{"compound": "GeO4Ti(001) surface", "space_group": "No. 14", "system": "7.4-Å-thick slab", "method": "HSE06", "electron affinity [eV]": 4.15}
{"compound": "Mg5Zn2O7", "space_group": "C2/m", "system": "(100) surface, 9.4 Å film", "method": "PBE+D3", "remark": "doubtful: it includes the strain energy of another functional's geometry", "surface energy [J/m2]": 1.67}